Q: What does ωB97X-D3(BJ) give for gaseous InI⁻ (doublet, anion of: indium monoiodide)?
A: The In–I interatomic distance is 2.866 angstrom.